NiSbTe (space group P213)
functional: r2SCAN+rVV10
ρ: 8.14 g/cm3
decomposition energy ΔEd (compound minus competing phases): 25 meV atom⁻¹
cohesive energy: 3.63 eV per atom
Fermi-level density of states: 0.46 per eV per atom